Computed values

| Formula | System | Method | Remark | Result |
|---|---|---|---|---|
| α-quartz SiO₂ | B–vacancy defect pair (B_{Si}–Va_{O}), charge 0, spin 1/2, about C1 symmetry, nucleus: O with 1 B at 1.36 Å and 1 Si at 1.61 Å, 3.95 Å from the atom with the most spin | DD-PBE0 on HSE06 geometries | - | ¹⁷O A_iso -3.57 MHz; oxygen-17 anisotropic hyperfine constant b, defined by A∥ = a + 2b -1.04 MHz; ¹⁷O NQCC -6.49 MHz; local spin population from Voronoi analysis 0.013 electrons |
| hydrogenated amorphous silicon, with 10% H (modelled as H12Si108) | reaction Si-Si + H2 → Si-H + H-Si of one molecule with one Si-Si bond, at one 2.36 Å bond picked as typical, with the attacked Si bonded to 4 Si, and the leaving Si to 4 Si at angles of 88°, 102° and 111° to the bond | transition-state theory on r2SCAN+rVV10 | not checked against measurements; a learned potential made the glass; other bonds change too; some cells of the glass have a lower form; may be several orders of magnitude too high; no tunnelling or back reaction | log10 of the reaction rate per bond in s⁻¹ at 25 °C, in equilibrium with the gas at 1 bar -26.3 |